First-principles data

According to HISS, Mg on Si's site next to a vacancy of N in β-Si3N4 in P63/m (on the N site with 3 Si neighbours at a mean 1.73 Å, net spin 1 μB at charge 0 and 0 μB at charge -1) (remark: one charge is never the lowest (negative U)) has a configuration-coordinate difference ΔQ between the q = 0 and q = -1 equilibrium geometries of 3.65 amu^½ Å and a maximum atomic displacement between charge states 0 and -1 of 0.56 Å.